Calculated properties

Ga1 In1 O4 Zn1 (R3m), niobium incorporated on the indium sublattice (NbIn), modeled as ordered, q = +2 defects at 1E20/cm³, 300 K, single-mode relaxation-time approximation, no phonon scattering by electrons or holes by r²SCAN + T-matrix and Boltzmann transport (remark: this method missed its lab check on dopants that give free carriers; the defect's scattering is probably a little low; the change in the bonds probably reaches beyond the atoms calculated; the real, disordered material conducts heat much less well) => mean free path below which phonons carry 50% of the heat 190 nm